{"compound": "Ba2B2O5", "space_group": "P21/c, monoclinic", "method": "DFT-r2SCAN", "mean Bader basin volume (Ba) [Å³]": 26.0, "mean Bader basin volume (B) [Å³]": 1.8, "mean Bader basin volume (O) [Å³]": 17.8}
{"compound": "MgCr4S8", "space_group": "F-43m, cubic", "method": "DFT-r2SCAN", "mean Bader basin volume (Mg) [Å³]": 6.1, "mean Bader basin volume (Cr) [Å³]": 9.5, "mean Bader basin volume (S) [Å³]": 25.0}
{"compound": "WMoSe3S", "space_group": "P3m1, trigonal", "method": "r2SCAN+rVV10", "mean Bader basin volume (W) [Å³]": 13.6, "mean Bader basin volume (Mo) [Å³]": 13.6, "mean Bader basin volume (Se) [Å³]": 23.6, "mean Bader basin volume (S) [Å³]": 21.8}
{"compound": "Co3RhSb4", "space_group": "P2/m, monoclinic", "method": "DFT-r2SCAN", "mean Bader basin volume (Co) [Å³]": 12.7, "mean Bader basin volume (Rh) [Å³]": 17.6, "mean Bader basin volume (Sb) [Å³]": 20.9}